crystal & system & method & remark & isotropic ¹⁷O hyperfine coupling [MHz] & principal ¹⁷O hyperfine value (smallest in size) [MHz] & principal ¹⁷O hyperfine value (middle in size) [MHz] & principal ¹⁷O hyperfine value (largest in size) [MHz] \\
\hline
amorphous InGaZnO4 of low density (5.24 g/cm³) & O atom (neighbours Ga at 1.81 Å (which has 4 O), Zn at 1.99 Å (3 O), In at 2.11 Å (5 O); 3.18 Å from the defect) at an O vacancy holding one H (charge 0; as H on metal; the missing O was bonded to 1 Ga and 2 Zn; nearest metals Ga at 1.7 Å, Zn at 1.8 Å, Zn at 1.8 Å, In at 3.1 Å and Zn at 3.5 Å) & DFT-r2SCAN & not checked against measurements; a learned potential made the glass; it may ionize in a larger cell; this form is never the stable one in HSE06 & -62.4 & -54.1 & -54.3 & -78.7 \\